DFT results

With WC, we obtain for Al$_{4}$TiY (F$\bar{4}$3m) (on the lattice of YScAl4) a computed energy gap of 0.00 eV.

Calculations on K$_{2}$N$_{3}$Br (P4/mbm) with HSE yield a computed energy gap of 4.99 eV.

Calculations on Al$_{2}$SrTe$_{4}$ (I422) with HSE yield a computed energy gap of 2.21 eV.

With HSE, we obtain for wurtzite MgSe a computed energy gap of 3.64 eV. When MgSe (zincblende, F-43m) is measured, the band gap is 4.0 eV.

Calculations on Fe$_{2}$SrS$_{4}$ (I4/m) with evGW0@r2SCAN yield a computed energy gap of 3.39 eV.

Calculations on Y$_{2}$MgGeO$_{6}$ (R$\bar{3}$) with ωB97X yield a computed energy gap of 11.94 eV.

With HSE, we obtain for 10H-ZnS (P6$_{3}$mc) (-1.6% biaxial strain in the (0001) plane) a computed energy gap of 3.44 eV. In the lab, unstrained ZnS (β (cubic)) shows a band gap of 3.6 eV (direct).

Calculations on RbKCaH4 (I4mm) (+5.4% shear strain between [001] and [100]) with r²SCAN yield a computed energy gap of 3.70 eV.